PdO$_2$F$_5$ in P1, triclinic, under 1.5 GPa by LDA -> electronic density of states near the Fermi level (within about 0.2 eV) 0.635 states/eV per atom